otherwise H-covered Ge(001)-2×1, reaction Sb(CH3)3(g) → Sb(CH3)2* + CH3* (dissociative adsorption) at the two atoms of one dimer (bare Ge and bare Ge), 2.56 nm² cell by r²SCAN+rVV10 (remark: one fragment hasn't reached its own site; other bonds change too) => zero-point correction to the reaction energy (from the separated reactants to the product) 0.06 eV
amorphous SiO2 terminated with free OH groups at 1.4 per nm², etch step (*O)3SiF + HF(g) + H2O(g) → (*O)2SiF2 + *OH + H2O(g) (HF breaking the Si-O back bond, with H2O as the proton's relay), at the Si that starts bonded to F at 1.58, O at 1.63, O at 1.63 and O at 1.65 Å, whose 1.65 Å bond breaks, 1.45 nm² cell by r²SCAN+rVV10 (remark: one patch of a glass that a learned potential made; one site of one small amorphous model; other bonds change too; the surface is metastable, as it has a lower form) => zero-point correction to the reaction energy (from the separated reactants to the separated products) 0.12 eV
a-Si3N4 surface model with 4.3 NH2 sites and 4.3 NH sites per nm², etch step (*N)2(*NH)Si(OH) + H2O(g) → (*N)(*NH)Si(OH)2 + *NH (H2O breaking the Si-N back bond (to *N)), at the Si that starts bonded to O at 1.64, N at 1.71, N at 1.79 and N at 1.86 Å, whose 1.86 Å bond breaks, 1.16 nm² cell by r²SCAN+rVV10 (remark: its edge-sharing tetrahedra may be unusually reactive; one patch of a glass that a learned potential made; one site of one small amorphous model; the surface is metastable, as it has a lower form) => zero-point correction to the reaction energy (from the separated reactants to the product) 0.13 eV